H interstitial in an amorphous Ga-Zn mixed oxide (Ga:Zn = 1:1 by moles of metal) by HSE06 (relaxed in HSE06) + transition-state theory with r2SCAN prefactors (remark: a learned potential made the glass; the activation energy is too high, to judge by measurements) → inter-sample standard deviation of the diffusivity activation energy, charge state +1, between 100 and 400 °C 0.12 eV